Computed values

crystal & space group & case & theory & remark & top zone-centre optical mode [1/cm] \\
\hline
As1 Br2 K1 Sn2 & P-6m2 & +1.2% shear deformation between [0001] and [11-20] & PET-MAD-S 1.6 (machine-learned potential) & without LO-TO splitting & 189 \\